r²SCAN gives F trapped at a vacancy of C in TaC [Fm-3m] (remark: not checked against measurements) a log10 of the vacancies per host atom needed to trap half of the F (100 °C) of -64.6, a log10 of the vacancies per host atom needed to trap half of the F (400 °C) of -35.7 and a log10 of the vacancies per host atom needed to trap half of the F (800 °C) of -22.3.
r2SCAN+rVV10 gives one HF molecule in organosilicate glass (SiCOH) with CH2 as a quarter of its bridges (modelled as Si32C16O48H32) (at one cell's bottleneck, in a ring of 7 Si, 1 C and 6 O atoms, centred 2 Å from the nearest atom of the undisturbed glass, closest contact H to O 1.45 Å) (remark: not checked against measurements; the glass is a bond-switching model) a barrier to permeation (highest point of the easiest path through the glass, relative to the free gas) of 0.19 eV, a barrier to diffusion (highest point of the easiest path through the glass, relative to the lowest site) of 0.77 eV and a zero-point correction to the barrier to permeation of 0.09 eV.
r2SCAN+rVV10 predicts that indium-site manganese in zincblende indium(III) phosphide has a unpaired electrons (charge 0) of 4, a unpaired electrons (charge -1) of 5, a local moment on the Mn atom (charge 0, in its PAW sphere) of 4.03 μB and a local moment on the Mn atom (charge -1, in its PAW sphere) of 4.18 μB.
r2SCAN with a full core hole predicts that an O atom (of a hydroxyl; neighbours Zn at 1.94 Å (which has 4 O), In at 2.11 Å (5 O); H at 0.990 Å; 0.99 Å from the defect) at interstitial H (charge +1; as a hydroxyl; nearest metals Zn at 2.5 Å, In at 2.6 Å, Ga at 2.9 Å, Zn at 2.9 Å and Zn at 3.1 Å) in non-crystalline InGaZnO4 formed by cooling at 3 kelvin per picosecond (1 eV line broadening, absolute energy scale set by the measured peak of ZnO) (remark: such values missed their lab check; a learned potential made the glass; includes a lasting rearrangement of the glass) has an onset of the O K-edge absorption (where the cross-section reaches 0.25 Mb) of 532.85 eV, a centroid of the O K-edge absorption (over 528 to 548 eV) of 539.61 eV, a peak energy of the O K-edge absorption (1st of 2 peaks) of 538.8 eV and a peak energy of the O K-edge absorption (2nd of 2 peaks) of 541.0 eV.
r²SCAN gives interstitial F in non-crystalline Ga-Zn oxide of metal ratio Ga:Zn = 5:1 (Q = -1, fluoride ion, CN = 2, r(Ga–F) = 1.93/1.93 Å) (remark: a learned potential made the glass) a highest harmonic wavenumber of the defect's atoms, with the host held of 483 cm-1 and a Bader charge of that F of -0.80 e.
r2SCAN+rVV10//rev-vdW-DF2 gives the reaction NiCp(NO)* → Ni(cyclo[CCHCHCHCH])(NO)* + H* on Al/Ni-terminated NiAl(110) (remark: this method puts whole depositions too far uphill) a reaction energy (each species adsorbed separately) of 0.65 eV.
r2SCAN+SOC + Boltzmann transport with a constant mean free path gives orthorhombic La5Ni2Al3 [No. 63] (r2SCAN-optimized geometry with lattice parameters b < c < a) (remark: the same calculation in r2SCAN missed its lab check; the mean Hall coefficient's sign depends on the scattering that is assumed) an ordinary weak-field Hall coefficient at 295 K (negative if electron-like) (field along a) of 4.59 ×10⁻¹⁰ m³/C, an ordinary weak-field Hall coefficient at 295 K (negative if electron-like) (field along b) of -1.65 ×10⁻¹⁰ m³/C, an ordinary weak-field Hall coefficient at 295 K (negative if electron-like) (field along c) of 3.93 ×10⁻¹⁰ m³/C and an ordinary weak-field Hall coefficient at 295 K (negative if electron-like) (averaged over directions) of 2.29 ×10⁻¹⁰ m³/C.
LC-ωPBE-D3(BJ)/SMD//B3LYP-D4 predicts that the wet-etch step in which aqueous F⁻ breaks the Si-O bond of the SiO2 cluster model Si(OH)F2-OSiH3 (extra explicit waters: 6, etchant: 1 M, mechanism: associative) (remark: this method missed its lab check; in ωB97M-V/SMD it lies below a neighboring minimum, so is no barrier from that side) has a Gibbs energy of the first transition state relative to the separated reactants (Si-F forms, 25 °C) of 11.2 kJ/mol, a Gibbs energy of the third transition state relative to the separated reactants (H transfer, 25 °C) of 23.6 kJ/mol and a Gibbs energy of the fourth transition state relative to the separated reactants (H transfer, 25 °C) of 25.3 kJ/mol.
PBE0-D3(BJ)//ωB97X-D3(BJ) predicts that the gas-phase ion-pair formation e⁻ + Si(SiMe3)F2 → SiF2⁻ + SiMe3⁺ + e⁻ (remark: not checked against measurements) has a thermochemical threshold energy at 0 K of 7.34 eV.
B2GP-PLYP-D3(BJ)//ωB97X-D3(BJ) gives the gas-phase dissociative electron attachment e⁻ + MoCpH(CO)2 → MoH(CO)2⁻ + Cp (remark: not checked against measurements; a ground state's spin is unsure) a thermochemical threshold energy at 0 K of 2.89 eV.
rev-vdW-DF2 predicts that adsorbed CH3CHCHC on Al-terminated Al3Ti(110) has a shortest bond from adsorbate C to surface Al of 1.97 Å, a shortest bond from adsorbate C to surface Ti of 2.19 Å, a longest C-C bond length within the adsorbate of 1.52 Å and a longest C-H bond length within the adsorbate of 1.11 Å.
PBE0-D3(BJ)//ωB97X-D3(BJ) predicts that gaseous VO (name: vanadium monoxide) (remark: not checked against measurements) has a vertical ionization energy of 7.50 eV, a vertical electron affinity of 0.91 eV, an adiabatic electron affinity of 0.93 eV and an anion vertical detachment energy of 0.94 eV.